First-principles data

According to HISS, interstitial oxygen near the interface between amorphous La2O3 and the underlying amorphous SiO2 (depth 4.8 Å in amorphous SiO2 measured from interface 2, bonds to 1 O and 1 Si in the 0 charge state and to 2 Si in the -2 state) (remark: one site in one model; a metastable level in HSE06; the same calculation in HSE06 missed its lab check) has a (0/-1) charge transition level above the a-La2O3 VBM of 2.10 eV.